DFT results

RPBE at r²SCAN's lattice predicts that the Hf-Si pair (HfSi–SiN) in β-silicon nitride (charge +3, Cs symmetry, local vibrational mode: the 2nd highest of 3 found about its light atoms, mostly of atoms other than the defect's Si, in a phonon gap) (remark: its lab check passed, but had no case like this; further local modes may be missing; may lie within the host's longitudinal optical band) has a harmonic vibrational frequency of 765 cm-1. r²SCAN+rVV10//rev-vdW-DF2 predicts that the reaction Ir(cod)* → Ir(cyclo[CCH2CH2CHCHCH2CH2CH])* + H* on Si-terminated IrSi(011) (axes b < a < c) (cod: 1,5-cyclooctadiene) (remark: this method puts whole depositions too far uphill) has a ΔrE for separately adsorbed species of 0.05 eV. r²SCAN on HSE06 geometries gives interstitial As in diamond cubic Si (Fd-3m) (charge 0, spin 1/2, about Cs symmetry, nucleus: Si with 1 As at 2.27 Å and 3 Si at 2.28 to 2.37 Å, 2.27 Å from the atom with the most spin) (remark: the isotropic part lacks core polarization) an isotropic HFCC of ²⁹Si of -6.96 MHz and a ²⁹Si anisotropic hyperfine parameter b (with A∥ = a + 2b) of -10.7 MHz. ωB97M-V//ωB97X-D3(BJ) predicts that the gas-phase dissociation RhCp(CO)(N2) → Rh(CO)(N2) + Cp (remark: not checked against measurements) has a bond dissociation energy at 0 K of 3.07 eV. rev-vdW-DF2//r²SCAN+rVV10 predicts that the reaction B-O-H* + Hf(NMe2)4 → B-O-Hf(NMe2)3* + HNMe2 (next cycle's ligand exchange; following O-H* + BCl3 → O-BCl2* + HCl and then O-BCl2* + H2O → O-BCl(OH)* + HCl and then O-BCl(OH)* + H2O → O-B(OH)2* + HCl; the grafted B is bonded to one O of the surface) on α-cristobalite SiO₂(101) with 4.9 Q3 silanols (single Si-OH) per nm² (slab model with a 1.63 nm² lateral cell) (remark: r2SCAN+rVV10 missed its lab check on barriers; a lower path may exist) has an energy barrier measured from the adsorbed state of 0.50 eV, a TS energy vs. separated reactants of -1.20 eV, a reverse barrier from the adsorbed products of 1.33 eV and an overall activation energy, largest rise from any state to a later one, with desorption included of 1.63 eV. transition-state theory on optB88-vdW//r²SCAN+rVV10 gives the reaction O-H* + Ru(tmm)(CO)3 → O-Ru(CO)3(tmm·H)* (Ru(tmm)(CO)3 = tricarbonyl(trimethylenemethane)ruthenium) on amorphous HfO2 with 6.7 OH per nm² (1.19 nm² cell, gas at 10 Pa) (remark: r2SCAN+rVV10 missed its lab check on sticking probabilities; one patch of a glass that a learned potential made; the product can fall back, so it assumes a further step that takes 1 s) a log10 of the net rate per site in s⁻¹ at 150 °C, for this reaction in the absence of competing ones of -7.2, a log10 of the net rate per site in s⁻¹ at 250 °C, for this reaction in the absence of competing ones of -8.6, a log10 of the net rate per site in s⁻¹ at 350 °C, for this reaction in the absence of competing ones of -9.5 and a log10 of the net rate per site in s⁻¹ at 450 °C, for this reaction in the absence of competing ones of -10.2. DFT-LDA predicts that TiO₂ (rutile) (film orientation: (001), strain: 50% of full match to IrO₂, space group: P42/mnm, axes: ideal rutile cell with a ≤ b, single domain, temperature: 0 K, fixed strain) (remark: the same calculation in r2SCAN+rVV10 missed its lab check; undoped rutile TiO2 comes out much too soft) has an effective dielectric constant perpendicular to the film plane over a ±1 MV/cm field range of 223, an out-of-plane induced polarization at 1 MV/cm of 19.65 μC/cm2 and an energy-storage density W at 1 MV/cm normal to the film of 9.31 J/cm³. rev-vdW-DF2 predicts that CHNH₂(ads) → NH₂(ads) + CH(ads) on mixed-terminated (Al/Sc) Al₃Sc(111) (remark: this method missed its lab check) has an activation energy (Ea) relative to the adsorbed reactant state of 1.08 eV. r²SCAN+rVV10 gives (Nb, N)-codoped Pbcn HfO₂ with 12.5% of the cations replaced by Nb and 6.25% of the anions by N (σ = 0, single SQS configuration, Hf₂₈Nb₄O₆₀N₄) a CN_eff(Nb) of 5.2, a mean bond distance of Nb to its bonded neighbours of 1.991 Å, a CN_eff(Hf) of 5.8, a mean bond distance of Hf to its bonded neighbours of 2.082 Å, a CN_eff(O) of 2.9 and a mean bond distance of O to its bonded neighbours of 2.076 Å. scalar-relativistic r²SCAN predicts that an isolated pair of neutral Pd and Xe atoms (lowest electronic state found, spin-unrestricted) has a number of spin-up minus spin-down electrons with the atoms 1.6 Å apart of 0.00, a number of spin-up minus spin-down electrons with the atoms 1.8 Å apart of 0.00, a number of spin-up minus spin-down electrons with the atoms 2 Å apart of 0.00, a number of spin-up minus spin-down electrons with the atoms 2.2 Å apart of 0.00 and a number of spin-up minus spin-down electrons with the atoms 2.4 Å apart of 0.00. HSE06 hybrid DFT gives a-In-Ga-Zn-O (In:Ga:Zn = 2:1:1) containing an O_i defect (per-site values, averaged) (remark: a learned potential made the glass; not checked against measurements, and a related check on crystals missed; the RPA puts such levels lower in energy) a transition level (2−/0) below Ec of 0.85 eV. rev-vdW-DF2 predicts that NH2N adsorbed on Hf/N-terminated HfN(100) has a q_Bader(ads) of -1.05 e, a work-function difference between the surface with and without the adsorbate, one adsorbate per 1.03 nm² of -0.08 eV and a highest harmonic wavenumber of the adsorbate of 3375 cm-1. RPBE//rev-vdW-DF2 predicts that Ir(cyclo[C(CH2)CHCHCHCH])(cod) adsorbed on Ir(111) (cod: 1,5-cyclooctadiene) (remark: the same calculation in rev-vdW-DF2 missed its lab check) has an energy of formation from Ir(s), CH₄(g) and H₂(g) of 16.20 eV. ωB97M-V//ωB97X-D3(BJ) predicts that the gas-phase ion-pair formation e⁻ + HfCp(NMe2)2 → Hf(NMe2)2⁺ + Cp⁻ + e⁻ (remark: not checked against measurements) has a reaction threshold energy from thermochemistry at 0 K of 8.26 eV. r²SCAN+SOC + Boltzmann transport with a constant mean free path predicts that Ca₃Ni₄Ga₄ (I-43m, cubic) (relaxed using the r2SCAN functional) (remark: the same calculation in r2SCAN missed its lab check) has an ordinary RH (295 K, B → 0) of -3.33 ×10⁻¹⁰ m³/C. PBE0-D3(BJ)//ωB97X-D3(BJ) gives the gas-phase oxidative addition WCp2 + H2O → WHCp2(OH) (remark: the same calculation in ωB97M-V missed its lab check on transition metals' reaction enthalpies; strong spin-orbit coupling is left out) a reaction enthalpy ΔHr (298 K) of -135.2 kJ mol⁻¹. r²SCAN+rVV10 predicts that the reaction Al* + F* + SiBr4(g) → AlBr* + SiFBr3(g) at a top Al atom (originally bonded to 2 O and 2 F) on am-Al₂O₃ with 7.2 F per nm² of surface (periodic surface cell, 1.11 nm² in area) (remark: not checked against measurements; one patch of a glass that a learned potential made; the surface is metastable, as it has a lower form) has a ligand uptake energy (negative = exothermic) of -0.30 eV. B3LYP-D4/C-PCM predicts that the aqueous Hf–O cleavage intermediate of Hf(OH)₃-OHf(OH)₃ (cluster model for HfO₂) with Cl⁻ as the attacking species (3 further explicit waters, etchant at 1 mol/L, a path on which the metal first binds the new group; at this point: with the bond whole and a new group other than water on the metal) has an interatomic distance r(Hf-O) for the bond to the departing group of 2.178 Å, an internuclear separation R(Hf–Cl) of the new bond of 2.586 Å and a new bond–leaving group bond angle of 86 °. r²SCAN+rVV10 predicts that H-adsorbed diamond(100) (θ = 15.8 H/nm², clean starting surface: 2×1, symmetric dimers) (periodic surface cell, 1.01 nm² in area) (remark: from a provisional projection; r2SCAN+rVV10's magnetism here may be an artefact) has a bond-averaged H-C ICOHP for added H atoms with C coordination number 1 of -8.42 eV and a ⟨ICOBI⟩(H–C), added H, CN_C = 1 of 0.93. DFT-LDA gives zinc-blende-type AlN alloyed with Sc at a cation fraction of 25% (σ = 0, single SQS configuration, Al₃₆Sc₁₂N₄₈) (remark: not checked against measurements) an energy referenced to the wurtzite polymorph of 66.9 meV per formula unit. r²SCAN with HSE06 band edges predicts that interstitial B in Si2ON2 (Cmc21) (remark: a lower state may be missing; the host's gap may be too narrow) has a double acceptor level (2−/−) above Ev of 5.43 eV and a double acceptor level (2−/−) below Ec of 1.18 eV. PBE0-D3(BJ)//ωB97X-D3(BJ) predicts that the gas-phase ion-pair formation e⁻ + IrCl2Br2 → IrCl2Br⁺ + Br⁻ + e⁻ (remark: not checked against measurements; a ground state's spin is unsure) has a reaction threshold energy from thermochemistry at 0 K of 7.89 eV. HSE06 on r²SCAN+rVV10 geometries gives layered hexagonal (held flat) GaN with Er on 16.7% of the cation sites (stress-free, one quasi-random Ga40Er8N48 cell) (remark: this method missed its lab check; 4f levels left out) a calculated VBM–CBM gap (counting any defect levels) of 2.35 eV. r2SCAN meta-GGA gives an H atom (neighbours Ga at 1.61 Å (which has 3 O), Zn at 1.91 Å (2 O); nearest O at 2.81 and 2.85 Å) at an O vacancy holding two H (charge 0; as two H on metals; the missing O was bonded to 1 In, 1 Ga and 1 Zn; nearest metals Ga at 1.7 Å, Zn at 1.8 Å, In at 2.7 Å, Zn at 2.8 Å and In at 3.5 Å) in InGaZnO₄ (amorphous, low density, 5.24 g/cm³) (remark: such values missed their lab check, which had only other elements; a learned potential made the glass) a NQCC C_Q for ²H of 0.064 MHz and a η (EFG) of 0.32.